| Crystal | Space group | System | Method | Result |
|---|---|---|---|---|
| AlIn2N3 | No. 164 | +2.4% strain along the [0001] axis, no transverse cell relaxation | DFT-PBEsol | mean nearest-neighbour distance 2.218 Å; minimum first-shell distance around N 2.135 Å; d_max from N to its first coordination shell 2.332 Å |
| HfZr2C3 | I4/mmm | on the lattice of HfTa2C3 | DFT-PBEsol | mean nearest-neighbour distance 2.235 Å; average of the 6 shortest interatomic distances from the Zr site 2.248 Å |
| AlMoWNi | No. 216 | fixed TiWMoAl cell | DFT-PBEsol | mean nearest-neighbour distance 2.708 Å; average of the 8 shortest interatomic distances from the Ni site 2.708 Å |
| CdSnO3 | R-3 | on the lattice of CdTiO3 | DFT-PBEsol | mean nearest-neighbour distance 2.025 Å; average of the 6 shortest interatomic distances from the Sn site 2.033 Å |
| LuPd2Pb | Fm-3m | on the lattice of LuPd2Sn | DFT-PBEsol | mean nearest-neighbour distance 2.867 Å; average of the 8 shortest interatomic distances from the Pb site 2.867 Å |
| Ga2Ca | No. 166 | fixed CaSi2 cell | DFT-PBEsol | mean nearest-neighbour distance 2.670 Å; average of the 3 shortest interatomic distances from the Ga site 2.517 Å |
| Al3NiCu | No. 156 | fixed PtNiAl3 cell | DFT-PBEsol | mean nearest-neighbour distance 2.479 Å; average of the 11 shortest interatomic distances from the Cu site 2.622 Å |
| GaNb3 | No. 223 | fixed Mo3Ga cell | DFT-r2SCAN | mean nearest-neighbour distance 2.543 Å; average of the 14 shortest interatomic distances from the Nb site 2.870 Å |
| cuprite red copper oxide | - | +1.5% equibiaxial strain in (001), other strain components zero | DFT-PBEsol | mean nearest-neighbour distance 1.851 Å; minimum first-shell distance around O 1.851 Å; d_max from O to its first coordination shell 1.851 Å |
| TiCu2In | Fm-3m | on the lattice of TiCu2Al | DFT-PBEsol | mean nearest-neighbour distance 2.581 Å; average of the 8 shortest interatomic distances from the In site 2.581 Å |
| AuGa2 | Fm-3m | +2.4% uniaxial strain along [001], other dimensions held | DFT-PBEsol | mean nearest-neighbour distance 2.656 Å; minimum first-shell distance around Ga 2.656 Å; d_max from Ga to its first coordination shell 2.656 Å |
| aluminium arsenide | - | -3% strain along the [111] axis, no transverse cell relaxation | DFT-PBEsol | mean nearest-neighbour distance 2.420 Å; minimum first-shell distance around Al 2.420 Å; d_max from Al to its first coordination shell 2.441 Å |
| platinum | - | -2.4% strain along the [110] axis, no transverse cell relaxation | DFT-PBEsol | mean nearest-neighbour distance 2.704 Å; minimum first-shell distance around Pt 2.704 Å; d_max from Pt to its first coordination shell 2.770 Å |
| AgCuGe2 | P-3m1 | on the lattice of AgCuSn2 | DFT-PBEsol | mean nearest-neighbour distance 2.618 Å; average of the 6 shortest interatomic distances from the Ge site 2.787 Å |
| niobium indium carbide | No. 194 | fixed Nb2AlC cell | DFT-PBEsol | mean nearest-neighbour distance 2.327 Å; average of the 12 shortest interatomic distances from the In site 2.996 Å |
| Zn2PbS2Se | No. 119 | fixed CdZn2S2Se cell | DFT-PBEsol | mean nearest-neighbour distance 2.353 Å; average of the 4 shortest interatomic distances from the Pb site 2.705 Å |
| Cu2PdH2 | I4/mmm | on the lattice of Li2PdH2 | DFT-PBEsol | mean nearest-neighbour distance 1.719 Å; average of the 5 shortest interatomic distances from the Cu site 2.075 Å |
| Al3P2Sb | I-4m2 | +1.6% biaxial strain in the (001) plane, other dimensions held | DFT-PBEsol | mean nearest-neighbour distance 2.463 Å; minimum first-shell distance around Sb 2.630 Å; d_max from Sb to its first coordination shell 2.630 Å |
| Al3NP2 | No. 156 | fixed Ga3NP2 cell | DFT-PBEsol | mean nearest-neighbour distance 2.139 Å; mean first-shell distance at the Al site 2.216 Å |
| stannous sulfide | No. 225 | fixed PbS cell | DFT-r2SCAN | mean nearest-neighbour distance 2.987 Å; average of the 6 shortest interatomic distances from the Sn site 2.987 Å |
| gallium(III) antimonide | - | -3% strain along the [001] axis, no transverse cell relaxation | DFT-PBEsol | mean nearest-neighbour distance 2.619 Å; minimum first-shell distance around Ga 2.619 Å; d_max from Ga to its first coordination shell 2.619 Å |
| RhIn | No. 221 | fixed YRh cell | DFT-PBEsol | mean nearest-neighbour distance 2.930 Å; average of the 8 shortest interatomic distances from the In site 2.930 Å |
| cadmium metaarsenate | No. 162 | +2.25% strain along the [0001] axis, no transverse cell relaxation | DFT-PBEsol | mean nearest-neighbour distance 1.908 Å; minimum first-shell distance around As 1.854 Å; d_max from As to its first coordination shell 1.854 Å |
| MgPdSb | F-43m | on the lattice of MgNiSb | DFT-PBEsol | mean nearest-neighbour distance 2.604 Å; average of the 8 shortest interatomic distances from the Pd site 2.604 Å |